cleavage of the CF2–F bond in gas-phase CF3
functional: PBE0-D3(BJ)//ωB97X-D3(BJ)
remark: not checked against measurements
dissociation energy at 0 K: 3.86 eV

adsorbed HCl on Mo(110) with preadsorbed Cl at 8.0 atoms/nm², 1.12 nm² surface supercell
functional: rev-vdW-DF2
sum of net atomic Bader charges over the adsorbate: -0.01 e
work function shift upon adsorption: 0.26 eV
top harmonic vibrational frequency of the adsorbed species: 2740 cm⁻¹

amorphous phase of InGaZnO4 (3 K/ps quench), O atom (bonded to 1 In, 1 Ga and 1 Zn at 1.84 to 2.07 Å), defect-free, melt-quenched sample 2
functional: r2SCAN meta-GGA
remark: such values missed their lab check; a learned potential made the glass
oxygen-17 quadrupolar coupling C_Q: 4.32 MHz
EFG asymmetry parameter η: 0.39

the gas-phase dissociation IrCp(NMe3) → IrCp + NMe3
functional: ωB97M-V//ωB97X-D3(BJ)
remark: not checked against measurements
dissociation energy at 0 K: 1.78 eV

aminated monoclinic HfO2(001), with 3.8 bridging NH2 and 3.8 bridging OH per nm², etch step *Hf + *OH + HI(g) → *Hf-I + H2O(g) (HI turning OH into H2O), 1.06 nm² cell
functional: RPBE//r2SCAN+rVV10
remark: not checked against measurements; the surface is metastable, as it has a lower form
binding energy of the reactant on the surface before reaction (negative if bound): 0.18 eV

low quartz (SiO2), Te_O center, spin magnetic moments of 2 and 1 μB in charge states +2 and +1, respectively, metastable in charge state +2
functional: HSE06 hybrid DFT
trap level E_t − E_v (2+/+): 1.75 eV
trap depth E_c − E_t (2+/+): 6.08 eV

isolated neutral Cs–Cs atom pair, state: lowest found, energy reference: free atoms
functional: scalar-relativistic PBE0
remark: not checked against measurements
two-body interaction energy at 0.8 Å separation: 826.0 eV
two-body interaction energy at 0.9 Å separation: 539.2 eV
two-body interaction energy at 1 Å separation: 361.9 eV
two-body interaction energy at 1.1 Å separation: 252.1 eV
two-body interaction energy at 1.2 Å separation: 180.7 eV
two-body interaction energy at 1.3 Å separation: 132.0 eV

bare Cu(111) surface, reaction Ru(EtCp)2 → Ru(EtCp)* + EtCp* (Ru(EtCp)2 = bis(ethylcyclopentadienyl)ruthenium) at a full inhibitor layer of 1,3-dimethylimidazol-2-ylidene (bound by IMe → C5H7N2* + ½ H2; 3.4 per nm²), 1.48 nm² surface unit cell
functional: optB88-vdW//r2SCAN+rVV10
remark: not checked against measurements; a surface atom is drawn up, over an unknown barrier; from a constrained structure, not a true saddle
energy of the transition state with respect to the separated reactants: 2.86 eV
activation barrier from the adsorbed state: 3.72 eV
change in transition-state energy on inhibition, inhibited minus uninhibited, most favourable site on each surface: 3.09 eV

dissociation of adsorbed CH3NH2 into adsorbed CH3NH and H on the Co/Si-terminated CoSi2(110) surface
functional: rev-vdW-DF2
r(N···H) of the scissile bond in the transition structure: 1.35 Å
ν_imag of the transition state (magnitude, slab frozen): 1165 cm⁻¹
net Bader charge of the adsorbate at the transition state: -0.37 e
ZPE correction to E_a,fwd: -0.20 eV

bare (001) face of TiSi2 in the C54 structure (Strukturbericht notation), MoCl5 adsorbed on a full inhibitor layer of acetylacetone (enol) (bound by Hacac → C5H7O2* + H*; 2.6 per nm²), 1.57 nm² surface unit cell
functional: transition-state theory on optB88-vdW//r2SCAN+rVV10
remark: not checked against measurements; each molecule is taken to wait as the bound ion; the adsorbed precursor is ionized, so this holds only at about one per cell; the slab has a lower form; with estimated vibrations
Arrhenius desorption activation energy of the intact molecule at 400 °C: 2.03 eV
log10 of the first-order rate constant for molecular desorption in s⁻¹ at 250 °C: -2.7
log10 of the first-order rate constant for molecular desorption in s⁻¹ at 400 °C: 1.7
log10 of the first-order rate constant for molecular desorption in s⁻¹ at 550 °C: 4.4

hexagonal GaN, H_i center, direction-averaged, q = +1, n_def = 1e20 cm⁻³, carrier-phonon scattering not included
functional: r2SCAN + T-matrix and Boltzmann transport
remark: this method missed its lab check on dopants that give free carriers; the defect's scattering is probably a little low; rough, as an atom is too loosely held to be harmonic
lattice thermal conductivity (T = 300 K, boundary mean free path Λ_b = 20 nm): 16.2 W m-1 K-1
lattice thermal conductivity (T = 300 K, boundary mean free path Λ_b = 100 nm): 34.7 W m-1 K-1
lattice thermal conductivity (T = 300 K, boundary mean free path Λ_b = 1000 nm): 60.4 W m-1 K-1

Al_BV_N centre in freestanding single-layer hexagonal BN
functional: dielectric-dependent range-separated hybrid r2SCAN
remark: such values missed their lab check
trap level E_t − E_v (+/0): 2.84 eV
vacuum-referenced (+1/0) charge transition level: -5.00 eV
trap level E_t − E_v (0/-): 5.68 eV
vacuum-referenced (0/-1) charge transition level: -2.17 eV

polar orthorhombic (Pca21) Hf0.5Zr0.5O2 with Sr on 3.12% of the cation sites and compensating vacancies on 1.56% of the O sites, (001) film at -3% biaxial strain, one quasi-random Zr16Hf15SrO63 cell
functional: r2SCAN+rVV10
remark: not checked against measurements
lattice parameter a: 5.104 Å
lattice constant b: 4.895 Å
unit-cell edge c: 5.194 Å

a-In–Ga–Zn–O with cation ratio In:Ga:Zn = 1:3:6, O atom (neighbours Ga at 1.83 Å (which has 4 O), Ga at 1.85 Å (4 O), Ga at 2.05 Å (6 O)), no defects, quench #3, broadening = 1 eV, energy calibrated to expt. ZnO peak
functional: r2SCAN with a full core hole
remark: not checked against measurements; a learned potential made the glass
O K-edge XANES peak height (absolute cross section, peak 1 of 3): 1.15 Mb
cross section at the 2nd of 3 maxima in the O K-edge NEXAFS: 0.96 Mb
O K-edge XANES intensity at the top of peak 3 of 3 (as a cross section): 0.32 Mb

aqueous equilibrium [Co(H2O)6]²⁺ + C10H12N2O8⁴⁻ ⇌ [Co(C10H12N2O8)(H2O)]²⁻ + 5 H2O, ligand, in any protonation state: ethylenediaminetetraacetate
functional: ωB97M-V/SMD//B3LYP-D4 with no outer waters
remark: this method missed its lab check; the method's mean absolute error on like measurements is 8.1 log units
log10 of the association constant at 25 °C: 43.8
standard reaction free energy ΔG° at 25 °C: -249.8 kJ mol⁻¹

4H-SiC, Zn_C center, 4H phase, C h-site, charge q = 0, 2 unpaired spins, defect density 1e20 cm⁻³, isotropic average
functional: r2SCAN + T-matrix and Boltzmann transport
remark: this method missed its lab check; leaves out scattering by the defect's spin or reorientation; may not be converged in the phonon mesh
lattice thermal conductivity (T = 300 K, boundary mean free path Λ_b = 20 nm): 21.5 W m-1 K-1
lattice thermal conductivity (T = 300 K, boundary mean free path Λ_b = 100 nm): 39.6 W m-1 K-1
lattice thermal conductivity (T = 300 K, boundary mean free path Λ_b = 1000 nm): 59.9 W m-1 K-1